Simulation summary

wurtzite GaN (P63mc), Be on Ga's site next to P on N's site, charge +1, C1 symmetry by PBEsol at r2SCAN's lattice → ⟨d(Be–N)⟩ over 3 N neighbors of the defect Be 1.699 Å